DFT results

Task: estimate the r2SCAN+rVV10 result for the I41/amd tin(100)/P-6m2 zirconium monotelluride (10-10) interface, lattice match 4.
Answer: work of separation 0.547 J/m², shortest distance across 3.20 Å and contact potential -0.588 eV